## Fr2AsOCl4F (I4mm)
r2SCAN+D3(BJ) results
remark: doubtful: it includes the strain energy of another functional's geometry
formation energy: -1.65 eV per atom

## Ba2CdIn (Fm-3m)
r²SCAN results
remark: without LO-TO splitting
highest zone-center phonon frequency: 89 cm⁻¹